At the MACE-MPA-0 (machine-learned potential) level, ordered Ba3Al1.5Ga0.5GeSi in P1, no. 1 shows an energy of mixing from Ba3Al2GeSi and Ba3Ga2GeSi in the C2/c structure of -0.202 meV/atom.
According to LDA, Ba3AlGaGeSi in Cc, no. 9 (remark: doubtful: it includes the strain energy of another functional's geometry) has an energy of mixing from Ba3Al2GeSi and Ba3Ga2GeSi in the C2/c structure of -3.106 meV/atom.